DFT results

compound; space group; theory; result
potassium phosphide KP8; P2/c; r²SCAN+rVV10; total magnetic moment per atom 0.0 μ_B/atom
tantalum rhodium phosphide TaRhP; Pnma; DFT (r2SCAN); ΔHf -0.9 eV atom⁻¹
Li-Pd-Sn compound Li2Pd2Sn; R3m; DFT (r2SCAN); "solar absorptivity of a planar surface 34 %; −ε1/ε2 at 633 nm 0.54; optical reflectance for 633 nm light 61 %; light transmittance τv of a layer of thickness 10 nm under daylight illumination 36 %; difference in reflectivity between polarization directions at a wavelength of 633 nm 20 points; ratio of the two largest principal plasma energies (smaller/larger) 1"
K2TlAs5S9; P1; an optimally tuned hybrid with spin-orbit coupling; computed VBM–CBM gap 2.9 eV